First-principles data

* wurtzite AlN, +2% strain along [11-20], no Poisson relaxation: GW (G0W0 from PBE) calculated smallest direct gap 5.240 eV [measured: unstrained AlN (wurtzite, P63mc): band gap = 6.0 eV (300 K)]
* orthorhombic Sc<sub>3</sub>Al<sub>2</sub>GaN<sub>6</sub> (Pmm2, No. 25): MACE-MPA-0 (machine-learned potential) (remark: without LO-TO splitting) highest zone-center phonon 673 cm-1
* rock-salt SrO (Fm-3m, No. 225): GW (G0W0 from PBEsol) calculated band gap 5.04 eV [measured: band gap = 6.0 eV (NaCl type, approximate)]
* monoclinic MgZn<sub>3</sub>O<sub>4</sub> (Cm, No. 8), (100) biaxial strain, ε = +2.4%: r2SCAN volume 12.0 Å³/atom
* tetragonal GaAl<sub>4</sub>P<sub>5</sub> (I-4m2, No. 119), (001) biaxial strain, ε = -1%: GFN1-xTB (tight binding) energy relative to the unstrained cell 1.403 meV/atom, mean in-plane stress, positive in tension -1.063 GPa
* rhombohedral Sn (R-3, No. 148): PBE density of states within about 0.2 eV of the Fermi level 0.218 states/eV per atom, energy relative to the diamond structure 75.79 meV/atom
* monoclinic HfPtS<sub>2</sub>Se<sub>2</sub> (Pm, No. 6), -3% uniaxial strain parallel to [010]: SevenNet-0+D3(BJ) (machine-learned potential) energy relative to the unstrained cell 4.337 meV/atom, uniaxial stress, positive in tension -2.273 GPa
* orthorhombic HfZrTi<sub>2</sub>Si<sub>4</sub> (Pmmm, No. 47): PET-OMat-S (machine-learned potential) volume 16.4 Å³/atom
* rhombohedral MnS (R-3m, No. 166), +1.6% strain along [0001], no Poisson relaxation: PBE+rVV10L+U largest spin moment on one atom 4.536 μB, energy relative to the unstrained cell 1.693 meV/atom, uniaxial stress, positive in tension 2.098 GPa [measured: unstrained MnS (α, Fm-3m): ordered moment = 5 μB (for Mn, 4.2 K)]
* R-phase BiFeO<sub>3</sub>, at p = 5 GPa: HSE06 magnetic moment 0.00 μB/atom [measured: BiFeO3 (perovskite): saturation moment per atom = 0.01 μB (in a saturating field, 5 K, weak ferromagnetism of canted antiferromagnet, epitaxial film, SQUID magnetometry)]
* trigonal InGa<sub>3</sub>Te<sub>2</sub>Se<sub>2</sub> (P3m1, No. 156): PET-OMat-S+D3(BJ) (machine-learned potential) lowest optical phonon at the zone centre (negative if imaginary) 21.28 cm⁻¹
* orthorhombic Co<sub>3</sub>PtSi<sub>8</sub> (Cmmm, No. 65): BLYP (remark: doubtful: it includes the strain energy of another functional's geometry) formation energy -0.15 eV/atom
* YAl2 (Fd-3m), +0.5% biaxial strain in the (001) plane: PBE lowest optical phonon at the zone centre (negative if imaginary) 153.4 cm⁻¹
* SiC (P-6m2): r2SCAN calculated smallest direct gap 2.127 eV [measured: SiC (3C, F-43m): smallest direct gap = 6.0 eV (298 K)]
* tetragonal K<sub>2</sub>TaNbO<sub>6</sub> (P4mm, No. 99), (001) biaxial strain, ε = +0.8%: PBE energy relative to the unstrained cell 1.765 meV/atom, mean in-plane stress, positive in tension 2.841 GPa
* tetragonal Ta<sub>5</sub>Co<sub>11</sub> (P4mm, No. 99): PBEsol magnetic moment 0.21 μB/atom